bare (0001) face of ruthenium, reaction C8H20NSi* → CH2* + C7H18NSi* at a full inhibitor layer of (tert-butyl)(dimethylamino)dimethylsilane (bound by SiMe2(tBu)(NMe2) → SiC8H20N* + ½ H2; 1.9 per nm²), cell footprint 1.57 nm² by r²SCAN+rVV10 (remark: other bonds change too) -> net Bader charge of the reacting Ru atom at the TS 0.11 e, net Bader charge of the reacting Si atom at the TS 2.56 e, net Bader charge of the reacting C atom at the TS -0.86 e, net Bader charge of the reacting N atom at the TS -1.39 e